Mg5Ni6Ga in Immm was studied in r²SCAN, where its ⟨V<sub>Bader</sub>⟩(Mg) equals 5.3 Å3, its ⟨V<sub>Bader</sub>⟩(Ni) equals 20.0 Å3 and its ⟨V<sub>Bader</sub>⟩(Ga) equals 14.0 Å3. Within r²SCAN, PdPt<sub>3</sub>Cu<sub>2</sub> in P-3m1, No. 164 is found to have a ⟨V<sub>Bader</sub>⟩(Pd) of 14.3 Å3, a ⟨V<sub>Bader</sub>⟩(Pt) of 16.3 Å3 and a ⟨V<sub>Bader</sub>⟩(Cu) of 10.8 Å3. CdIn<sub>4</sub>As<sub>4</sub>Se in R3m, No. 160 was studied in r2SCAN+rVV10, where its ⟨V<sub>Bader</sub>⟩(Cd) equals 22.9 Å3, its ⟨V<sub>Bader</sub>⟩(In) equals 23.3 Å3, its ⟨V<sub>Bader</sub>⟩(As) equals 32.9 Å3 and its ⟨V<sub>Bader</sub>⟩(Se) equals 34.4 Å3. Hf<sub>6</sub>NiSb<sub>2</sub> in P-62m, No. 189 was studied in r²SCAN, where its ⟨V<sub>Bader</sub>⟩(Hf) equals 17.6 Å3, its ⟨V<sub>Bader</sub>⟩(Ni) equals 20.2 Å3 and its ⟨V<sub>Bader</sub>⟩(Sb) equals 29.2 Å3.